DFT results

Q: What does r2SCAN shifted to the HSE06 gap give for phosgenite (CCl₂O₃Pb₂)?
A: The refractive index extrapolated to infinite wavelength is 2.07, the ε_∞ is 4.30, the n(589 nm) is 2.14, the birefringence Δn at long wavelengths is 0.006, the birefringence Δn at 589 nm is 0.001 and the Abbe value is 23.
In experiments on it, the refractive index is 2.11 (phosgenite, at 589 nm) and the size of the birefringence is 0.028 (phosgenite, at 589 nm).

Task: estimate the r2SCAN+rVV10 result for PtSbTe [Pmn21].
Answer: number of electrons in occupied 5s states per Te atom 1.9, Te 5s-band center vs. E_F (occupied states) -12.33 eV, number of electrons in occupied 5p states per Te atom 4.1 and Te 5p-band center vs. E_F (occupied states) -4.22 eV

Q: What does r2SCAN+SOC give for orthorhombic CsLa₂LiO₄ [Cmcm]?
A: The valence-band spin-splitting energy is 0.00 meV, the valence-band spin-splitting constant is 0.00 eV Å, the conduction-band spin splitting is 0.00 meV and the conduction band spin splitting parameter α_c is 0.00 eV Å.

Task: estimate the r2SCAN+SOC result for rhombohedral ClIInTl [R3m].
Answer: valence-band spin-splitting energy 0.00 meV, valence-band spin-splitting constant 0.09 eV Å, conduction-band spin splitting 170 meV and conduction band spin splitting parameter α_c 0.83 eV Å

Task: estimate the r2SCAN meta-GGA result for tetragonal Ga₂IrLaRu [I-4m2].
Answer: number of electrons in occupied 5d states per Ir atom 8.0, Ir 5d-band center vs. E_F (occupied states) -2.63 eV, number of electrons in occupied 4s states per Ga atom 1.1, Ga 4s-band center vs. E_F (occupied states) -7.09 eV, number of electrons in occupied 4p states per Ga atom 2.1 and Ga 4p-band center vs. E_F (occupied states) -2.98 eV

Q: What does r2SCAN+U+rVV10 give for orthorhombic Ag₂CoF₅ [Pbam]?
A: The plasma frequency ω_p is 0.95 eV, the RMS Fermi velocity is 0.79 ×10⁵ m/s, the ρ_0λ product is 49.4 ×10⁻¹⁶ Ω m², the lowest Drude plasma frequency is 0.42 eV, the maximum Drude plasma frequency is 1.38 eV and the product of bulk resistivity and mean free path (ρ_0λ) along the optimal axis is 25.6 ×10⁻¹⁶ Ω m².

Q: What does r2SCAN+rVV10 give for monoclinic NpPaRb₂Te₄ [P2/m]?
A: The plasma frequency ω_p is 0.83 eV, the RMS Fermi velocity is 1.97 ×10⁵ m/s, the ρ_0λ product is 153 ×10⁻¹⁶ Ω m², the lowest Drude plasma frequency is 0.54 eV, the maximum Drude plasma frequency is 1.08 eV and the product of bulk resistivity and mean free path (ρ_0λ) along the optimal axis is 100 ×10⁻¹⁶ Ω m².

Task: estimate the r2SCAN meta-GGA result for orthorhombic Ca₂GaO₅Rh [Cmc2₁].
Answer: E_f -2.30 eV per atom

Q: What does r2SCAN+rVV10 give for trigonal Nb₂Se₃ [P3m1]?
A: The magnetic moment is 0.03 μB per atom.

Q: What does r2SCAN meta-GGA give for monoclinic Ge₃Rh₄Sn [Pm]?
A: The density of states at the Fermi level is 0.48 per eV per atom.

Q: What does r2SCAN meta-GGA give for tetragonal Co₂InTi [P4/mmm]?
A: The reflectance at 450 nm is 53 %, the reflectance at 550 nm is 50 %, the reflectance at 633 nm is 53 % and the reflectance at 650 nm is 51 %.

Task: estimate the r2SCAN meta-GGA result for orthorhombic AuNiSn₄Sr₂ [Amm2].
Answer: E_f -0.57 eV per atom